Calculated properties

CsAgAu₂Se₂ (P1̄) / SevenNet-l3i5 (machine-learned potential) / V/N 35.2 Å^3/atom
NbP2 (C2/m), -3% biaxial strain in the (010) plane, other dimensions held / PET-MAD-S 1.6 (machine-learned potential) / E_strain 39.35 meV/atom / average in-plane stress (tensile positive) -14.24 GPa
NbMoAl6 (P4/mmm) / r²SCAN+SOC / DOS near EF (about ±0.2 eV) 0.419 states/eV per atom
Cu2In2S3Te (C2) / DFT-HSE06 / lattice parameter a 12.88 Å / b-axis length 5.739 Å / lattice constant c 5.725 Å / mass per unit volume 5.095 g cm⁻³ / average nearest-neighbor distance 2.419 Å / lattice parameter β (conventional cell) 116.6 degrees